Simulation summary

cubic diamond (C), Ba(C), charge state -2, free-carrier scattering neglected by PBEsol (partly with r2SCAN force constants) + T-matrix and Boltzmann transport (remark: the same calculation in r2SCAN missed its lab check on dopants that give free carriers; from a small supercell, whose images affect the defect strongly) => defect concentration at which κ_latt(300 K) is 10% below its defect-free value 1.2e+18 per cm³, defect concentration at which κ_latt(300 K) is 50% below its defect-free value 1.4e+19 per cm³
beta-Si3N4 [P63/m, no. 176], P(Si), q = -3, P relaxed off-site to a vacancy–interstitial-like geometry, no electron–phonon scattering, isotropic average by HSE06 (partly with r2SCAN force constants) + T-matrix and Boltzmann transport (remark: the same calculation in r2SCAN missed its lab check on dopants that give free carriers; the defect's scattering is probably a little low; may not be converged in the phonon mesh; this method makes the pure crystal's conductivity far too high; a defect's relative effect may be much too large) => defect concentration at which κ_latt(300 K) is 10% below its defect-free value 3.7e+18 per cm³, defect concentration at which κ_latt(300 K) is 50% below its defect-free value 5.5e+19 per cm³
rutile GeO2 [P42/mnm, no. 136], Al(i), charge state +3, free-carrier scattering neglected, directionally averaged by HSE06 (partly with r2SCAN force constants) + T-matrix and Boltzmann transport (remark: the same calculation in r2SCAN missed its lab check on dopants that give free carriers; the defect's scattering is probably a little low) => defect concentration at which κ_latt(300 K) is 10% below its defect-free value 1.2e+19 per cm³, defect concentration at which κ_latt(300 K) is 50% below its defect-free value 1.8e+20 per cm³
ZnInGaO4 [R3m], Gd on Zn's site, ordered model, charge +1, no free-carrier scattering, averaged over directions by PBEsol (partly with r2SCAN force constants) + T-matrix and Boltzmann transport (remark: the same calculation in r2SCAN missed its lab check on dopants that give free carriers; the defect's scattering is probably a little low; the real, disordered material conducts heat much less well) => defect concentration at which κ_latt(300 K) is 10% below its defect-free value 1.4e+19 per cm³, defect concentration at which κ_latt(300 K) is 50% below its defect-free value 3.5e+20 per cm³
Mg1 O1, Pd(Mg), neutral charge state, spin magnetic moment 2 μ_B by HSE06 (partly with r2SCAN force constants) + T-matrix and Boltzmann transport (remark: the same calculation in r2SCAN missed its lab check; leaves out scattering by the defect's spin or reorientation) => defect concentration at which κ_latt(300 K) is 10% below its defect-free value 2.7e+19 per cm³, defect concentration at which κ_latt(300 K) is 50% below its defect-free value 4.9e+20 per cm³
Al1 N1, Ti(Al), q = -1, S = 2/2, without phonon–carrier scattering, orientational average by HSE06 (partly with r2SCAN force constants) + T-matrix and Boltzmann transport (remark: the same calculation in r2SCAN missed its lab check on dopants that give free carriers; the defect's scattering is probably a little low; leaves out scattering by the defect's spin or reorientation) => defect concentration at which κ_latt(300 K) is 10% below its defect-free value 4.3e+18 per cm³, defect concentration at which κ_latt(300 K) is 50% below its defect-free value 7.4e+19 per cm³
zinc-blende GaSb [F-43m], vacancy on Sb's site, charge +1, no free-carrier scattering by PBEsol (partly with r2SCAN force constants) + T-matrix and Boltzmann transport (remark: the same calculation in r2SCAN missed its lab check on dopants that give free carriers; the defect's scattering is probably a little low; from a small supercell, whose images affect the defect strongly; the host's gap nearly or wholly closes in this functional; a lower structure may have been missed; this charge state may not be the stable one) => defect concentration at which κ_latt(300 K) is 10% below its defect-free value 7.8e+17 per cm³, defect concentration at which κ_latt(300 K) is 50% below its defect-free value 2e+19 per cm³
alpha-Ga2O3, N(O), q = +5, N relaxed off-site to a vacancy–interstitial-like geometry, no electron–phonon scattering, isotropic average by HSE06 (partly with r2SCAN force constants) + T-matrix and Boltzmann transport (remark: the same calculation in r2SCAN missed its lab check on dopants that give free carriers; the defect's scattering is probably a little low) => defect concentration at which κ_latt(300 K) is 10% below its defect-free value 1.4e+19 per cm³, defect concentration at which κ_latt(300 K) is 50% below its defect-free value 2.4e+20 per cm³
wurtzite ZnO [P63mc], Ce on Zn's site, charge +2, no free-carrier scattering, averaged over directions by PBEsol (partly with r2SCAN force constants) + T-matrix and Boltzmann transport (remark: the same calculation in r2SCAN missed its lab check on dopants that give free carriers; the defect's scattering is probably a little low) => defect concentration at which κ_latt(300 K) is 10% below its defect-free value 4.5e+18 per cm³, defect concentration at which κ_latt(300 K) is 50% below its defect-free value 8.4e+19 per cm³
Ga1 N1, Au(Ga), charge state -2, free-carrier scattering neglected, directionally averaged by r2SCAN + T-matrix and Boltzmann transport (remark: this method missed its lab check on dopants that give free carriers; the defect's scattering is probably a little low) => defect concentration at which κ_latt(300 K) is 10% below its defect-free value 1.6e+18 per cm³, defect concentration at which κ_latt(300 K) is 50% below its defect-free value 3.1e+19 per cm³
diamond-cubic Ge [Fd-3m], Cr on Ge's site, neutral, 2 unpaired electrons by PBEsol (partly with r2SCAN force constants) + T-matrix and Boltzmann transport (remark: the same calculation in r2SCAN missed its lab check; leaves out scattering by the defect's spin or reorientation; from a small supercell, whose images affect the defect strongly; the host's gap nearly or wholly closes in this functional; sensitive to a small gap between the defect's levels) => defect concentration at which κ_latt(300 K) is 10% below its defect-free value 9.2e+18 per cm³, defect concentration at which κ_latt(300 K) is 50% below its defect-free value 1.9e+20 per cm³
3C-SiC [F-43m], interstitial Cr, charge +1, 5 unpaired electrons, no free-carrier scattering by PBEsol (partly with r2SCAN force constants) + T-matrix and Boltzmann transport (remark: the same calculation in r2SCAN missed its lab check on dopants that give free carriers; the defect's scattering is probably a little low; leaves out scattering by the defect's spin or reorientation; may not be converged in the phonon mesh) => defect concentration at which κ_latt(300 K) is 10% below its defect-free value 4.1e+18 per cm³, defect concentration at which κ_latt(300 K) is 50% below its defect-free value 6.4e+19 per cm³
Si, Cu(i), uncharged, spin magnetic moment 1 μ_B by PBEsol (partly with r2SCAN force constants) + T-matrix and Boltzmann transport (remark: the same calculation in r2SCAN missed its lab check; leaves out scattering by the defect's spin or reorientation; sensitive to a small gap between the defect's levels) => defect concentration at which κ_latt(300 K) is 10% below its defect-free value 3.2e+18 per cm³, defect concentration at which κ_latt(300 K) is 50% below its defect-free value 9.6e+19 per cm³
zinc-blende InAs [F-43m], Cd on In's site, charge -1, no free-carrier scattering by r2SCAN + T-matrix and Boltzmann transport (remark: this method missed its lab check on dopants that give free carriers; the defect's scattering is probably a little low; the host's gap nearly or wholly closes in this functional) => defect concentration at which κ_latt(300 K) is 10% below its defect-free value 4.2e+19 per cm³